Simulation summary

At the r²SCAN ΔSCF on r²SCAN+rVV10 geometries level, a surface Ru atom (bonded to 9 Ru, and to C of the adsorbate; level with the adsorbate-free surface's top heavy atom) beside reacted Ru(EtCp)2 (rearranged) on adsorbate-free Ru(0001) (coverage 0.99 per nm²) (remark: its lab check passed, but had no case like this; other products may be lower) shows a Ru 3d5/2 core-level binding energy relative to E_F (calibrated against one experimental peak) of 279.71 eV, an E_B(Ru 3d5/2) − E_B(substrate Ru 3d5/2) of -0.29 eV, an initial-state component of the Ru 3d5/2 binding energy shift with respect to the substrate line of -0.25 eV and a final-state (screening) contribution to the Ru 3d5/2 binding energy shift from the substrate line of -0.04 eV.